First-principles data

[r²SCAN+rVV10] BaAg2TeSe4 [#23] (remark: elastically unstable): calculated density = 5.83 g/cc
[r2SCAN] CuAuZn [#107] (remark: elastically unstable): calculated density = 12.7 g/cc
[r²SCAN+rVV10] C6H9N3S3 [P63/m]: calculated density = 1.66 g/cc
[r2SCAN] Ba6Ir5O16 [#64]: calculated density = 8.43 g/cc